Computed values

1. Mo(110), with half a layer of O in threefold hollows (2×1), recoil ejection of Mo from the surface, kick along the outward normal to the Mo atom, which has 10 Mo-Mo and 1 Mo-O bonds to the surface and lies 1.20 Å below the highest atom, 1.12 nm² cell at 0 K, one trajectory after a recoil of 9.246 eV: r2SCAN molecular dynamics molybdenum height increase Δh at 13.78 fs 0.58 angstrom, molybdenum height increase Δh at 25.75 fs 1.02 angstrom, molybdenum height increase Δh at 41.68 fs 1.55 angstrom, molybdenum height increase Δh at 59.28 fs 2.08 angstrom, molybdenum height increase Δh at 77.28 fs 2.57 angstrom, molybdenum height increase Δh at 98.28 fs 3.06 angstrom